First-principles data

1. wurtzite zinc sulfide (space group P6_3mc): DFT (r2SCAN) calculated energy gap 2.79 eV [experiment: band gap 3.91 eV (2H, 2 K, gap at Gamma)]
2. In2SeS (space group R3m), 2D sheet, 1 ML: HSE06@PBE calculated energy gap 2.45 eV
3. W3MoS4TeSe3 (space group Pm): HSE06@PBE calculated energy gap 1.13 eV
4. rutile tungsten dioxide(100) slab, 12.5 Å thick: DFT (PBEsol) calculated energy gap 0.00 eV